Computed values

r²SCAN predicts that Co1 Cr1 V6 in Cmmm, No. 65 has a universal elastic anisotropy (A_U) of 2.7.